First-principles data

DFT-PBE run on LuCoMnSi2 (I-4m2) finished: electronic density of states near the Fermi level (within about 0.4 eV) = 0.762 states/eV per atom, DOS spin polarization near E_F = -39.65 %, maximum atom-resolved spin moment = 1.731 μB
optB88-vdW run on NbS2 (niobium(IV) sulfide) (P63/mmc, hexagonal), neutral nitrogen interstitial, 24-atom supercell (remark: doubtful) finished: electronic density of states near the Fermi level (within about 0.4 eV) = 0.469 states/eV per atom
DFT-PBEsol run on Hf3Ti2N5 (R-3m) finished: electronic density of states near the Fermi level (within about 0.4 eV) = 0.342 states/eV per atom
r²SCAN+rVV10 run on hafnium tantalum niobium nitride HfTaNb2N4 (P3m1, trigonal) finished: electronic density of states near the Fermi level (within about 0.4 eV) = 0.228 states/eV per atom
rev-vdW-DF2 run on ruthenium palladium nickel silicide Ru4PdNi3Si4 (Pm, monoclinic) finished: electronic density of states near the Fermi level (within about 0.4 eV) = 0.722 states/eV per atom
revPBE run on Y3ScCu4 (Im-3m) finished: electronic density of states near the Fermi level (within about 0.4 eV) = 0.766 states/eV per atom
RPBE run on Si4Ge3C (P-43m, cubic) finished: electronic density of states near the Fermi level (within about 0.4 eV) = 0.076 states/eV per atom
DFT-r2SCAN run on tungsten molybdenum nitride WMoN2 (P3m1, trigonal), carbon-on-nitrogen substitution (site 4 of 4), substituted fraction x = 1/16 finished: electronic density of states near the Fermi level (within about 0.4 eV) = 0.378 states/eV per atom
SCAN run on FeSr2O3Cl (P4/nmm, tetragonal) (remark: doubtful) finished: electronic density of states near the Fermi level (within about 0.4 eV) = 0.112 states/eV per atom, DOS spin polarization near E_F = -43.46 %
DFT-r2SCAN run on zirconium indium nitride ZrInN2 (P4/mmm, tetragonal) finished: electronic density of states near the Fermi level (within about 0.4 eV) = 0.284 states/eV per atom, enthalpy of mixing ΔH_mix from the Fm-3m end members InN and ZrN = 176.2 meV atom⁻¹
DFT-PBEsol run on Sn3SiGe4 (P-43m, cubic) finished: electronic density of states near the Fermi level (within about 0.4 eV) = 0.063 states/eV per atom, Hill shear modulus = 35.18 GPa, Young's modulus E in the Hill approximation = 87.70 GPa, enthalpy of mixing ΔH_mix from the F-43m end members SiGe and SnGe = 28.69 meV atom⁻¹
DFT-PBEsol run on Ag-Ni-Al compound AgNiAl (I4mm, tetragonal) finished: electronic density of states near the Fermi level (within about 0.4 eV) = 0.408 states/eV per atom